Simulation summary

- gas-phase Fe(C$_6$H$_6$)(C$_4$H$_6$) fragmentation yielding Fe(C$_4$H$_6$) and C$_6$H$_6$, ligand: butadiene: ωB97M-V//ωB97X-D3(BJ) (remark: not checked against measurements; the double hybrid and the other functionals disagree) D_0 1.65 eV
- gas-phase dissociation BMe2(OSiMe3) → BMe(OSiMe3) + CH3: CCSD(T)//ωB97X-D3(BJ) (remark: not checked against measurements) D_0 4.30 eV